Crystal, Symmetry, Case, Method, Result
CdBH5, C2/c, -1% biaxial strain in the (001) plane, SOGGA, volume 9.4 Å³ per atom
CdZn5Se4Te2, P31m, +0.8% (0001) biaxial strain, Stillinger-Weber (force field), "energy relative to the unstrained cell 1.373 meV/atom; mean in-plane stress, positive in tension 1.067 GPa"
Fe5Ge, P-3m1, -0.5% (11-20) biaxial strain, DFT-PBEsol, "density of states within about 0.2 eV of the Fermi level 0.814 states/eV per atom; spin polarisation near the Fermi level -22.25 %; largest spin moment on one atom 2.359 μB; energy relative to the unstrained cell 0.650 meV/atom; mean in-plane stress, positive in tension -2.071 GPa"
Mg3CdWO6, R3m, -, DFT-r2SCAN, volume 12.6 Å³ per atom